m-zirconium(IV) oxide, Ti incorporated on the Zr sublattice next to the O self-interstitial, charge +1, spin 1/2, about C1 symmetry, nucleus: Ti with 7 O at 1.87 to 2.35 Å, part of the defect, 2.98 Å from the atom with the most spin
functional: HSE06
remark: not checked against measurements
quadrupole coupling eQVzz/h of ⁴⁷Ti: 16.3 MHz
field-gradient asymmetry η: 0.50

hexagonal lanthanum sesquioxide (space group P-3m1, No. 164), Ti incorporated on the La sublattice, charge 0, spin 1/2, about Cs symmetry, nucleus: Ti with 4 O at 1.91 to 2.03 Å, part of the defect and with the most spin
functional: PBEsol on HSE06 geometries
remark: not checked against measurements
quadrupole coupling eQVzz/h of ⁴⁷Ti: -29.7 MHz

antiferrodistortive strontium titanium trioxide, Au incorporated on the Ti sublattice, charge -2, spin 1/2, about C1 symmetry, nucleus: Ti with 6 O at 1.84 to 2.09 Å, 3.92 Å from the atom with the most spin
functional: PBEsol on HSE06 geometries
remark: not checked against measurements; this charge is never the stable one; some of the distortion may be the host's own
quadrupole coupling eQVzz/h of ⁴⁷Ti: -25.0 MHz

magnesium monoxide, B incorporated on the Mg sublattice next to Ti incorporated on the Mg sublattice, charge 0, spin 3/2, about C1 symmetry, nucleus: Ti with 6 O at 2.08 to 2.26 Å, part of the defect and with the most spin
functional: DD-PBE0 on HSE06 geometries
remark: not checked against measurements; a state with opposed spins is lower; the ground state is unsure
quadrupole coupling eQVzz/h of ⁴⁷Ti: -25.3 MHz

hafnon (hafnium(IV) silicate), F incorporated on the O sublattice next to Ti incorporated on the Hf sublattice, charge -1, spin 1, about Cs symmetry, nucleus: Ti with 7 O at 2.11 to 2.36 Å, part of the defect and with the most spin
functional: r2SCAN on HSE06 geometries
remark: not checked against measurements; the sign means little, as η is near 1
quadrupole coupling eQVzz/h of ⁴⁷Ti: 40.0 MHz